Calculated properties

[RPBE//rev-vdW-DF2] the reaction RuCl2(CO)3* → RuCl(CO)3* + Cl* on Ru(0001) precovered with 15.7 Zn per nm², 1.02 nm² cell (remark: it may split as it lands): activation energy from the adsorbed reactant = 0.30 eV